Q: What does HSE06 give for half-Heusler ZrPtPb?
A: The theoretical bandgap energy is 1.10 eV.

Q: What does r2SCAN give for Sr3VO6 in P-1?
A: The theoretical bandgap energy is 0.00 eV.

Q: What does HSE06 give for BaSr2O3 in Fddd?
A: The theoretical bandgap energy is 4.22 eV.

In experiments on MgTi2O5 (Cmcm), the band gap is 3.6 eV (298 K).
Task: estimate the HSE06 result for karrooite (MgTi2O5) in Cmcm.
Answer: theoretical bandgap energy 4.48 eV

Task: estimate the HSE06 result for YHfF7 in P21.
Answer: theoretical bandgap energy 9.18 eV

Task: estimate the HSE06 result for InGaAl2O6 in C2/c.
Answer: theoretical bandgap energy 3.54 eV

Q: What does HSE06 give for cubic Pb2MgWO6?
A: The theoretical bandgap energy is 3.52 eV.

Q: What does HSE06 give for BaSr2Br6 in P-31m?
A: The theoretical bandgap energy is 5.71 eV.

Q: What does r2SCANh give for YInS3 in Pnma?
A: The theoretical bandgap energy is 2.73 eV.

Q: What does HSE06 give for Ba2AgAu2 in C2/m?
A: The theoretical bandgap energy is 0.00 eV.

Task: estimate the r2SCAN result for α″-Fe8N.
Answer: theoretical bandgap energy 0.00 eV

Task: estimate the HSE06+D3 result for PON9 in P21/c.
Answer: theoretical bandgap energy 5.59 eV

Q: What does HSE06 give for TlAgHgSe3 in Cm?
A: The theoretical bandgap energy is 0.00 eV.

Q: What does HSE06 give for Lu2MnSe4 in Fd-3m?
A: The theoretical bandgap energy is 2.17 eV.

Q: What does HSE06 give for monoclinic SF6?
A: The theoretical bandgap energy is 9.20 eV.

Q: What does HSE06 give for double perovskite LiSm2OsO6 (remark: 4f levels left out)?
A: The theoretical bandgap energy is 2.45 eV.